DFT results

| compound | case | functional | remark | segregation energy relative to the most stable bulk Ru site (negative = bound) [eV] |
|---|---|---|---|---|
| N_i at the asymmetric 70° GB (10 -6 -4 1)/(8 -6 -2 -9), hcp Ru | MLIP stability rank 42/130 (rank 1 most stable), solute coverage 0.99 atoms/nm² | DFT-r2SCAN | not checked against measurements | -1.17 |